We ran r2SCAN on r2SCAN+rVV10 geometries on a surface Hf atom (bonded to 3 O and 3 F, and to C of the adsorbate; 2.7 Å below the adsorbate-free surface's top heavy atom) beside intact adsorbed CO on amorphous HfO$_{2}$ bearing 6.7 fluorine atoms per square nanometer (surface coverage 0.84 nm⁻²) (remark: one small patch, and a learned potential made the glass; the surface is metastable, as it has a lower form) and found that its ground-state Bader charge of Hf is 2.67 e and its QTAIM charge of Hf in the presence of the core hole, including the hole's charge is 2.84 e.